F on O's site in amorphous InGaZnO4 of low density (4.75 g/cm³), at an O site originally bonded to In at 2.11 Å, In at 2.14 Å, In at 2.26 Å | DD-PBE0 (remark: a learned potential made the glass; not checked against measurements; one site in one model) | O-vacancy filling reaction energy vs. ½F₂ (q_empty = 0, q_filled = +1, EF at CBM, favorable below zero) -3.65 eV | O-vacancy filling reaction energy vs. ½F₂ (q_empty = +2, q_filled = +1, EF at CBM, favorable below zero) -5.96 eV